First-principles data

1. CsTlTiF6 [P3m1]: HSE (remark: doubtful: it includes the strain energy of another functional's geometry) mixing enthalpy with respect to P-3m1 Tl2TiF6 and P-3m1 Cs2TiF6 0.525 meV atom⁻¹